{"compound": "cubic Cs₂I₆Th", "space_group": "Fm3̄m, no. 225", "method": "hybrid DFT (HSE06)", "cell length a [Å]": 12.28, "mass density [g/cc]": 4.513, "mean nearest-neighbour (NN) spacing [Å]": 3.346, "minimum distance between any two atoms [Å]": 3.061}
{"compound": "alpha-tin monosulfide", "system": "Ge substitutional on S, 1 in every 16 substituted", "method": "DFT (r2SCAN)", "cell length a [Å]": 11.20, "cell parameter along the b axis [Å]": 3.950, "c [Å]": 4.594, "mean distance between the dopant and its 3 nearest neighbours [Å]": 2.764, "ΔV_atom/V_atom [%]": -1.055}
{"compound": "monoclinic LaO₆Sr₂Ta", "space_group": "P2₁/c, no. 14", "system": "Ca substitutional on La, 1 in every 4 substituted", "method": "DFT (r2SCAN)", "cell length a [Å]": 5.871, "cell parameter along the b axis [Å]": 6.050, "c [Å]": 10.21, "mean distance between the dopant and its 6 nearest neighbours [Å]": 2.351, "ΔV_atom/V_atom [%]": -1.200}
{"compound": "chalcopyrite zinc silicon phosphide", "method": "hybrid DFT (HSE06)", "cell length a [Å]": 5.406, "c [Å]": 10.46, "measured": "a = 5.4, c = 10.441 Å (chalcopyrite, 298 K)"}
{"compound": "VW5Mo6", "space_group": "Immm", "system": "Pb substituting for Mo (next to 2 V and 6 W), 1 in 12", "method": "DFT (r2SCAN)", "cell length a [Å]": 4.467, "cell parameter along the b axis [Å]": 6.329, "c [Å]": 13.44, "mean distance between the dopant and its 8 nearest neighbours [Å]": 2.836, "ΔV_atom/V_atom [%]": 1.782}
{"compound": "hexagonal Ge₂Mn₃Sn", "space_group": "P6/mmm, no. 191", "method": "DFT (r2SCAN)", "cell length a [Å]": 5.278, "c [Å]": 4.022}
{"compound": "orthorhombic CaCuLaTe₃", "space_group": "Cmcm, no. 63", "method": "DFT (r2SCAN)", "cell length a [Å]": 4.355, "cell parameter along the b axis [Å]": 14.23, "c [Å]": 11.96}
{"compound": "cubic AlFe₄Hf", "space_group": "F4̄3m, no. 216", "system": "W substitutional on Hf, 1 in every 4 substituted", "method": "DFT (r2SCAN)", "cell length a [Å]": 6.801, "mean distance between the dopant and its 16 nearest neighbours [Å]": 2.821, "ΔV_atom/V_atom [%]": -1.832}